Simulation summary

At the r2SCAN level, NbRu2CN2 (space group No. 38) shows a ρ of 9.099 g/cm³, an average nearest-neighbour interatomic distance of 2.156 Å, a unit-cell parameter a of 2.830 Å, a b lattice parameter of 2.895 Å, a lattice parameter c of 14.93 Å and an avg. NN distance at the Ru site (6 neighbors) of 2.200 Å.
According to r2SCAN, BaSrH2N2 (space group No. 38) has a ρ of 4.219 g/cm³, an average nearest-neighbour interatomic distance of 1.520 Å, an avg. distance from Sr to its 10 NNs of 2.838 Å and an avg. distance from Ba to its 10 NNs of 2.825 Å.
At the r2SCAN level, IrAgSn4 (space group No. 123) shows a ρ of 9.178 g/cm³, an average nearest-neighbour interatomic distance of 2.798 Å, a unit-cell parameter a of 4.583 Å, a lattice parameter c of 6.675 Å and an avg. NN distance at the Ag site (8 neighbors) of 2.893 Å.
According to HSE06, MgCu2Se2 (space group No. 164) has a ρ of 5.705 g/cm³, an average nearest-neighbour interatomic distance of 2.519 Å, a unit-cell parameter a of 3.970 Å, a lattice parameter c of 6.596 Å and an avg. NN distance at the Mg site (6 neighbors) of 2.750 Å.
According to rVV10, Mo2TiSe6 (space group No. 12) has a ρ of 6.030 g/cm³, an average nearest-neighbour interatomic distance of 2.557 Å, a unit-cell parameter a of 13.94 Å, a b lattice parameter of 3.416 Å, a lattice parameter c of 8.852 Å and a β (conventional cell) of 111.2 deg.
At the r2SCAN level, CoAgNi4Ga2 (space group I4/mmm) shows a ρ of 9.263 g/cm³, an average nearest-neighbour interatomic distance of 2.550 Å, a unit-cell parameter a of 5.287 Å, a lattice parameter c of 6.939 Å, an avg. distance from Co to its 12 NNs of 2.581 Å and an avg. distance from Ag to its 12 NNs of 2.581 Å.
At the r2SCAN level, Mg2AuIn (space group No. 225) shows a ρ of 7.635 g/cm³, an average nearest-neighbour interatomic distance of 2.942 Å, a unit-cell parameter a of 6.793 Å and an avg. NN distance at the In site (8 neighbors) of 2.942 Å.
At the HSE06 level, ScGaWO6 (space group No. 163) shows a ρ of 6.748 g/cm³, an average nearest-neighbour interatomic distance of 1.943 Å, a unit-cell parameter a of 5.099 Å, a lattice parameter c of 8.621 Å and an avg. NN distance at the Ga site (6 neighbors) of 2.032 Å.
According to r2SCAN, ordered Mg0.6Zn0.2Cd0.2 (space group No. 8) has a ρ of 4.006 g/cm³, an average nearest-neighbour interatomic distance of 2.734 Å, an avg. distance from Zn to its 10 NNs of 2.910 Å and an avg. distance from Cd to its 10 NNs of 2.927 Å.
According to r2SCAN, Li2HfP2 (space group P-3m1) has a ρ of 5.037 g/cm³, an average nearest-neighbour interatomic distance of 2.476 Å, a unit-cell parameter a of 3.836 Å, a lattice parameter c of 6.578 Å and an avg. NN distance at the Li site (4 neighbors) of 2.480 Å.
At the r2SCAN level, MgCu2In (space group No. 123) shows a ρ of 7.011 g/cm³, an average nearest-neighbour interatomic distance of 2.739 Å, a unit-cell parameter a of 4.359 Å, a lattice parameter c of 3.318 Å and an avg. NN distance at the Cu site (8 neighbors) of 2.739 Å.
According to r2SCAN, YLaPdCu (space group No. 216) has a ρ of 7.199 g/cm³, an average nearest-neighbour interatomic distance of 3.100 Å, a unit-cell parameter a of 7.160 Å and an avg. NN distance at the La site (8 neighbors) of 3.100 Å.
At the r2SCAN level, Ta5VCN2 (space group No. 156) shows a ρ of 14.07 g/cm³, an average nearest-neighbour interatomic distance of 2.144 Å, a unit-cell parameter a of 3.068 Å, a lattice parameter c of 14.42 Å and an avg. NN distance at the V site (3 neighbors) of 2.055 Å.
According to r2SCAN, ZnZr3N4 (space group No. 139) has a ρ of 7.013 g/cm³, an average nearest-neighbour interatomic distance of 2.261 Å, a unit-cell parameter a of 4.521 Å, a lattice parameter c of 9.154 Å and an avg. NN distance at the Zn site (6 neighbors) of 2.267 Å.
At the r2SCAN level, TiRu (space group No. 62) shows a ρ of 8.323 g/cm³, an average nearest-neighbour interatomic distance of 2.425 Å, a unit-cell parameter a of 5.392 Å, a b lattice parameter of 4.334 Å, a lattice parameter c of 5.086 Å and an avg. NN distance at the Ru site (11 neighbors) of 2.741 Å.
According to r2SCAN, AlBiO4 (space group No. 65) has a ρ of 7.421 g/cm³, an average nearest-neighbour interatomic distance of 1.943 Å, a unit-cell parameter a of 6.471 Å, a b lattice parameter of 6.556 Å, a lattice parameter c of 3.164 Å and an avg. NN distance at the Al site (6 neighbors) of 1.938 Å.
According to r²SCAN+D3(BJ), HfNb2Te6 (space group No. 162) has a ρ of 7.488 g/cm³, an average nearest-neighbour interatomic distance of 2.816 Å, a unit-cell parameter a of 6.518 Å, a lattice parameter c of 6.810 Å, an avg. distance from Hf to its 6 NNs of 2.842 Å and an avg. distance from Nb to its 6 NNs of 2.813 Å.
At the r2SCAN level, PbSn5Se6 (space group No. 12) shows a ρ of 6.397 g/cm³, an average nearest-neighbour interatomic distance of 2.990 Å, a unit-cell parameter a of 7.403 Å, a b lattice parameter of 12.81 Å, a lattice parameter c of 7.399 Å and a β (conventional cell) of 109.5 deg.
At the PBEsol level, In2AlGaTe4 (space group No. 5) shows a ρ of 5.401 g/cm³, an average nearest-neighbour interatomic distance of 2.771 Å, a unit-cell parameter a of 11.80 Å, a b lattice parameter of 6.489 Å, a lattice parameter c of 7.547 Å and a β (conventional cell) of 117.1 deg.
At the HSE06 level, NaAu (space group Fm-3m) shows a ρ of 6.631 g/cm³, an average nearest-neighbour interatomic distance of 3.020 Å, a unit-cell parameter a of 6.040 Å and an avg. NN distance at the Na site (6 neighbors) of 3.020 Å.
At the r2SCAN level, CdHg4Se5 (space group I-4) shows a ρ of 7.393 g/cm³, an average nearest-neighbour interatomic distance of 2.667 Å, a unit-cell parameter a of 9.762 Å, a lattice parameter c of 6.174 Å and an avg. NN distance at the Se site (4 neighbors) of 2.673 Å.
According to PBEsol, SbRuO3 (space group No. 161) has a ρ of 7.970 g/cm³, an average nearest-neighbour interatomic distance of 2.077 Å, a unit-cell parameter a of 5.679 Å, a lattice parameter c of 12.12 Å and an avg. NN distance at the Ru site (6 neighbors) of 2.043 Å.
At the r2SCAN level, CaPbCdO2ICl (space group No. 8) shows a ρ of 5.634 g/cm³, an average nearest-neighbour interatomic distance of 2.415 Å, a unit-cell parameter a of 12.61 Å, a b lattice parameter of 3.981 Å, a lattice parameter c of 7.639 Å and a β (conventional cell) of 121.6 deg.
At the r2SCAN level, In2AlBSb4 (space group No. 38) shows a ρ of 5.382 g/cm³, an average nearest-neighbour interatomic distance of 2.539 Å, a unit-cell parameter a of 4.314 Å, a b lattice parameter of 8.649 Å and a lattice parameter c of 12.48 Å.